Simulation summary

The reaction GeCl2(g) + Cl* → GeCl3* (insertion in a surface bond) at a surface Ge atom next to Si on Cl-covered Si(001)-2×1 (2.36 nm² cell) was studied in r2SCAN+rVV10, where its Ge-Ge distance at the transition state (a bond that the reaction forms) equals 2.73 Å, its saddle-point distance R(Ge···Cl) of the bond formed in the reaction equals 2.43 Å and its saddle-point distance R(Ge···Cl) of the bond broken in the reaction equals 2.56 Å.